Simulation summary

Crystal & Case & Theory & Shortest N(adsorbate)-W(surface) bond length [Å] \\
\hline
adsorbed N₂H₄ on bare W(110) & coverage 0.88 per nm², intact & vdW-DF2 & 2.37 \\